Computed values

[r²SCAN+U shifted to the HSE06 gap] Li₃CoFeO₅ (lithium cobalt iron oxide) (C2/m): n(0) = 2.40, electronic dielectric constant = 5.75, refractive index at a wavelength of 589 nm = 2.63, long-wavelength birefringence = 0.415, birefringence at a wavelength of 589 nm = 0.870, direct optical absorption onset E_onset at 1 μm⁻¹ = 1.80 eV
[r²SCAN+rVV10 shifted to the HSE06 gap] C₁₅H₁₆INO₃ (P2₁): n(0) = 1.72, electronic dielectric constant = 2.95, refractive index at a wavelength of 589 nm = 1.75, long-wavelength birefringence = 0.103, birefringence at a wavelength of 589 nm = 0.112, V-number = 33
[r²SCAN+rVV10 shifted to the HSE06 gap] CeOBr₂ (P2₁/m): n(0) = 2.40, electronic dielectric constant = 5.75, refractive index at a wavelength of 589 nm = 3.01, long-wavelength birefringence = 0.198, birefringence at a wavelength of 589 nm = 0.342, direct optical absorption onset E_onset at 1 μm⁻¹ = 2.24 eV
[r²SCAN shifted to the HSE06 gap + SOC] CsLiTlSb (R3m): n(0) = 3.26, electronic dielectric constant = 10.6, refractive index at a wavelength of 589 nm = 3.78, long-wavelength birefringence = 0.360, birefringence at a wavelength of 589 nm = 0.831, direct optical absorption onset E_onset at 1 μm⁻¹ = 0.90 eV